Simulation summary

PrIrPtB (#153), NM calculation
functional: DFT-PBE
density: 13.02 g/cm³
states at Fermi level: 0.60 per eV per atom

lithium tin trichloride (#161)
functional: r2SCAN+rVV10
density: 3.17 g/cm³
energy above competing phases: 18 meV/atom
cohesive energy: 3.37 eV/atom

YAlC (#63)
functional: DFT-r2SCAN
density: 3.95 g/cm³
energy above competing phases: 178 meV/atom
cohesive energy: 5.44 eV/atom
states at Fermi level: 0.19 per eV per atom

Nb2P5 (P21/m)
functional: DFT-r2SCAN
density: 5.04 g/cm³
energy above competing phases: 20 meV/atom
cohesive energy: 4.90 eV/atom
states at Fermi level: 0.44 per eV per atom

Ac2MgSb4 (#6)
functional: r2SCAN+rVV10
density: 6.97 g/cm³
energy above competing phases: 7 meV/atom
cohesive energy: 3.92 eV/atom
states at Fermi level: 0.14 per eV per atom

YNiAs (#194)
functional: DFT-PBE
density: 6.70 g/cm³
energy above competing phases: 7 meV/atom
cohesive energy: 5.04 eV/atom
states at Fermi level: 0.45 per eV per atom

Cs2KCrCl6 (#225)
functional: r2SCAN+U+rVV10
density: 3.21 g/cm³
energy above competing phases: -7 meV/atom

Fe7Co (Im-3m)
functional: DFT-r2SCAN
density: 8.09 g/cm³
energy above competing phases: 8 meV/atom
cohesive energy: 4.73 eV/atom
states at Fermi level: 0.74 per eV per atom

Pa3Os2RhP3 (#156)
functional: DFT-r2SCAN
density: 12.86 g/cm³
cohesive energy: 6.74 eV/atom
states at Fermi level: 0.39 per eV per atom

Sr5PtCd2 (#69)
functional: DFT-r2SCAN
density: 4.93 g/cm³
cohesive energy: 2.53 eV/atom

MgZrNiCd (#216)
functional: r2SCAN+rVV10
density: 7.07 g/cm³
cohesive energy: 3.63 eV/atom
states at Fermi level: 0.052 per eV per atom

Cs2CoF4 (#139)
functional: DFT-r2SCAN
density: 3.84 g/cm³
energy above competing phases: 110 meV/atom
cohesive energy: 3.95 eV/atom

CaMnO4 (#141)
functional: DFT-r2SCAN
density: 3.26 g/cm³
energy above competing phases: 41 meV/atom
cohesive energy: 4.93 eV/atom
states at Fermi level: 0.45 per eV per atom

Fr2AgTaSe4 (#5)
functional: r2SCAN+rVV10
density: 6.12 g/cm³
energy above competing phases: -20 meV/atom

lithium orthoplumbate (#5)
functional: DFT-r2SCAN
density: 4.99 g/cm³
energy above competing phases: 57 meV/atom
cohesive energy: 3.96 eV/atom
experiment: Li4PbO4 (orthorhombic, Cmcm): density 4.98 g/cm³

Ba2SrI5Br (Pm)
functional: r2SCAN+rVV10
density: 5.09 g/cm³
energy above competing phases: 17 meV/atom
cohesive energy: 3.80 eV/atom

AlHSe (Pnma)
functional: r2SCAN+rVV10
density: 3.25 g/cm³
cohesive energy: 3.48 eV/atom

BePO3F (#1)
functional: DFT-r2SCAN
density: 1.77 g/cm³
energy above competing phases: 42 meV/atom
cohesive energy: 5.48 eV/atom

MnTiN2 (#33)
functional: DFT-r2SCAN
density: 4.45 g/cm³
energy above competing phases: 47 meV/atom
cohesive energy: 5.59 eV/atom

NiBe4B (R3m)
functional: DFT-r2SCAN
density: 3.89 g/cm³
cohesive energy: 4.53 eV/atom
states at Fermi level: 0.18 per eV per atom

alpha-NaVO2
functional: r2SCAN+U+rVV10
density: 4.25 g/cm³

LiSiON (#45)
functional: DFT-r2SCAN
density: 2.74 g/cm³
energy above competing phases: 20 meV/atom
cohesive energy: 5.49 eV/atom

ZrOSe (#166)
functional: r2SCAN+rVV10
density: 5.73 g/cm³
cohesive energy: 6.47 eV/atom

La2MgCo (#62)
functional: DFT-r2SCAN
density: 5.76 g/cm³
cohesive energy: 3.54 eV/atom
states at Fermi level: 0.99 per eV per atom